{"compound": "YAlO3", "space_group": "R32", "system": "+2.4% uniaxial strain along [1-100], other dimensions held", "method": "MACE-MPA-0 (machine-learned potential)", "energy relative to the unstrained cell [meV/atom]": 6.099, "uniaxial stress, positive in tension [GPa]": 6.746}
{"compound": "monoclinic Ru₂GaP", "space_group": "P2₁, no. 4", "system": "-3% axial strain in the [001] direction", "method": "MACE-MPA-0 (machine-learned potential)", "volume [Å³/atom]": 14}